Calculated properties

1. ordered InSe0.5S0.5, atomically thin sheet: DFT (r2SCAN) ionization potential (IP) 6.38 eV
2. RbVBr3, (10-10) thin film, with a thickness of about 13 Å: DFT-PBEsol ionization potential (IP) 2.64 eV
3. monoclinic Ag2Cu2TeO6(0 1 0) surface (C2/m), thickness t = 13.2 Å: DFT (r2SCAN) (remark: not the ground state) ionization potential (IP) 5.22 eV
4. rhombohedral Mg2Zn3Se2Te3(11-20) surface (R3m), thickness t = 8.5 Å: EV93 ionization potential (IP) 5.18 eV